With r2SCAN meta-GGA, we obtain for Cu5Ni2Pt4 (P2/m) an avg. Bader vol. (Ni) of 10.1 Å³, an avg. Bader vol. (Pt) of 17.1 Å³ and an avg. Bader vol. (Cu) of 10.9 Å³.